Pt2BiTe (P-6m2)
functional: r²SCAN
field gradient Vzz (Bi): 13.8 ×10²¹ V/m²
field gradient's asymmetry (Bi): 0.00
quadrupole coupling size (Bi): 140 MHz
highest NQR line (Bi): 23.4 MHz
field gradient Vzz (Te): -11.8 ×10²¹ V/m²
field gradient's asymmetry (Te): 0.00

Rb2BiHBr6 (Cm)
functional: r²SCAN+rVV10
field gradient Vzz (Rb): 1.33 ×10²¹ V/m²
field gradient's asymmetry (Rb): 0.48
quadrupole coupling size (Rb): 4.31 MHz
highest NQR line (Rb): 2.24 MHz
field gradient Vzz (Bi): -6.07 ×10²¹ V/m²
field gradient's asymmetry (Bi): 0.28

BaTbAgS3 (C2/m)
functional: r²SCAN+rVV10
field gradient Vzz (Ag): -5.51 ×10²¹ V/m²
field gradient's asymmetry (Ag): 0.35
field gradient Vzz (Ba): 4.13 ×10²¹ V/m²
field gradient's asymmetry (Ba): 0.85
quadrupole coupling size (Ba): 23.6 MHz
highest NQR line (Ba): 13.1 MHz

LaBi3 (Cmcm)
functional: r²SCAN+rVV10
field gradient Vzz (La): 5.40 ×10²¹ V/m²
field gradient's asymmetry (La): 0.32
quadrupole coupling size (La): 26.9 MHz
highest NQR line (La): 5.70 MHz